Calculated properties

1. HfF4 surface with (-111) orientation, ligand transfer F* + SiCl2(CH3)2 → Cl* + SiFCl(CH3)2, which hands Cl to a top Hf atom (originally bonded to 6 F), in-plane supercell area: 1.78 nm2: r2SCAN+rVV10 Bader charge of the reacting Hf atom at the transition state 2.87 e, Bader charge of the reacting F atom at the transition state -0.81 e, Bader charge of the reacting Si atom at the transition state 2.95 e, Bader charge of the reacting Cl atom at the transition state -0.68 e
2. amorphous HfO2 with 6.7 F per nm², ligand transfer F* + SiCl3(CH3) → Cl* + SiFCl2(CH3), which hands Cl to a top Hf atom (originally bonded to 5 F and 1 O), 1.19 nm² cell: r2SCAN+rVV10 (remark: one patch of a glass that a learned potential made; the surface is metastable, as it has a lower form) Bader charge of the reacting Hf atom at the transition state 2.79 e, Bader charge of the reacting F atom at the transition state -0.84 e, Bader charge of the reacting Si atom at the transition state 2.99 e, Bader charge of the reacting Cl atom at the transition state -0.70 e